Computed values

1. Mn(AsF$_6$)$_2$ in R-3: r2SCAN+U+rVV10 cell volume per atom 12.3 Å³ per atom
2. CsGa$_3$Zr$_3$Te$_3$ in Immm: r2SCAN+rVV10 crystal density 6.09 g/cm³, energy above the lowest-energy combination of other phases 110 meV atom⁻¹, energy of cohesion 4.38 eV per atom, density of states at the Fermi level 0.33 per eV per atom